DFT results

Compound & Case & Method & Remark & d$_{SAM}$ (top uncoated-surface atom to top adsorbate atom, excl. H) [angstrom] \\
\hline
adsorbate-free RuAl(110) & ordered monolayer of the alkyne C14H26 (R-C≡CH → RCC* + ½ H2, R = dodecyl), 5.32 molecules/nm², 2 per cell & rev-vdW-DF2 & this kind of calculation missed its lab check; r2SCAN+rVV10's magnetism here may be an artefact & 15.6 \\
adsorbate-free rutile-type TiO$_{2}$(110) & ordered monolayer of the thiol C11H25NS (R-SH → RS* + H*, R = 11-aminoundecyl, H* on a surface anion), 3.49 molecules/nm², 2 per cell & rev-vdW-DF2 & this kind of calculation missed its lab check; sensitive to the slab's thickness; protons moved, so the layer isn't quite the equation's product & 9.9 \\
clean platinum (111) surface & ordered monolayer of the carboxylic acid C19H38O2 (R-COOH → RCOO* + ½ H2, R = octadecyl), 5 molecules/nm², 1 per cell & rev-vdW-DF2 & this kind of calculation missed its lab check & 22.2 \\
bare Au(111) & ordered monolayer of the phosphonic acid C4H11O3P (R-PO(OH)2 → RPO3* + H2, R = butyl), 3.43 molecules per nm², 1 per cell & rev-vdW-DF2 & this kind of calculation missed its lab check; without the herringbone reconstruction & 4.9 \\
clean ruthenium (0001) surface & ordered monolayer of C6H6O (R-OH → RO* + ½ H2, R = phenyl), 3.17 molecules/nm², 1 per cell & rev-vdW-DF2 & this kind of calculation missed its lab check; a ring has leant over, and binds through its carbons & 3.7 \\
clean palladium (111) surface & ordered monolayer of the carboxylic acid C7H6O2 (R-COOH → RCOO* + ½ H2, R = phenyl), 3.81 molecules/nm², 2 per cell & rev-vdW-DF2 & this kind of calculation missed its lab check; r2SCAN+rVV10's magnetism here may be an artefact & 6.9 \\
clean silver (111) surface & ordered monolayer of the amine C10H6F17N (R-NH2 → RNH2*, R = 1H,1H,2H,2H-perfluorodecyl), 3.47 molecules/nm², 1 per cell & rev-vdW-DF2 & this kind of calculation missed its lab check & 14.1 \\
clean tungsten (110) surface & ordered monolayer of the phosphonic acid C6H7O3P (R-PO(OH)2 → RPO3H* + ½ H2, R = phenyl), 4.04 molecules/nm², 2 per cell & rev-vdW-DF2 & this kind of calculation missed its lab check; a ring has leant over, and binds through its carbons; a proton has passed between the heads, so the equation gives their average form & 5.4 \\